Simulation summary

We ran r2SCAN meta-GGA on PdBiCa2O6 [No. 14] and found that its real part of the dielectric function at 633 nm is 5.5 and its Im(ε) at 633 nm is 4.2.

We ran r2SCAN meta-GGA on Mg2NbPt9 [P4/mmm] and found that its real part of the dielectric function at 633 nm is 4.4 and its Im(ε) at 633 nm is 46.